Calculated properties

Compound, Space group, Method, Average volume per atom [Å³/atom]
Al₂InN₃, "P3m1, trigonal", PET-OMat-S+D3(BJ) (machine-learned potential), 12
MgTiB4, P6/mmm, PET-MAD-S 1.6 (machine-learned potential), 9
BiSbTe3, R3m, r²SCAN+D3(BJ), 34
TiHfO₄, "Pmc2₁, orthorhombic", PET-OMAD-S (machine-learned potential), 18